Calculated properties

According to transition-state theory on rev-vdW-DF2 on r²SCAN+rVV10 geometries, one H2S molecule on free-standing monolayer h-BN with a four-atom hole (one N and its three neighbours) whose 6 rim atoms are replaced by O (remark: not checked against measurements; rough, by a factor of ten or more; no tunnelling) has a log10 of the through-sheet barrier-crossing rate (s⁻¹ per pore, from the gas phase at 1 bar, 25 °C) of -34.6 and a log10 of the through-sheet barrier-crossing rate (s⁻¹ per pore, from the gas phase at 1 bar, 400 °C) of -12.9. According to transition-state theory on HSE06-D3(BJ) on r²SCAN+rVV10 geometries, an isolated HCl molecule on unsupported graphene with a V_6 pore (one hexagon removed) lined by 6 O atoms in place of C (remark: not checked against measurements; rough, by a factor of ten or more; no tunnelling) has a log10 of the through-sheet barrier-crossing rate (s⁻¹ per pore, from the gas phase at 1 bar, 25 °C) of -4.4 and a log10 of the through-sheet barrier-crossing rate (s⁻¹ per pore, from the gas phase at 1 bar, 400 °C) of 0.8.